First-principles data

Calculations on an ultrathin sheet of CdI2-type Br₂Mg (3-layer slab) with PBE+D3(BJ) yield an electron affinity of 2.7 eV.

Calculations on the (111) facet of vacancy-ordered double perovskite Cl₆Rb₂Sn (space group Fm-3m, No. 225) (5.8 Å thick film) with DFT (PBEsol) yield an electron affinity of 4.0 eV.

Calculations on a sheet of Sb4Se3Te3 with DFT (PBE) (remark: doubtful) yield an electron affinity of 4.4 eV.

Calculations on the (110) surface of MgTe (space group Fm-3m) (16.7 Å film) with PBEsol+D3(BJ) yield an electron affinity of 4.3 eV.

With DFT (PBEsol), we obtain for the (11-20) surface of wurtzite AlP (space group P63mc) (5.8 Å film) an electron affinity of 4.6 eV.

With DFT (PBEsol), we obtain for the (010) facet of Al₂AsIn₂N₃ (space group Cm, No. 8) (5.3 Å thick film) an electron affinity of 4.6 eV.

With r2SCAN meta-GGA, we obtain for the (110) facet of rock-salt ClLi (9.0 Å thick film) an electron affinity of 1.2 eV.

Calculations on the (010) facet of Ge₂Si₃Sn (space group Imm2, No. 44) (6.0 Å film with H-terminated surfaces) with PW91 yield an electron affinity of 3.5 eV.